Simulation summary

Formula; Space group; Functional; Density of states within about 0.2 eV of the Fermi level [states/eV per atom]
SnSiTe3; P-31m; N12; 0.420
PdNi2P; Cmcm; r2SCAN+rVV10; 0.414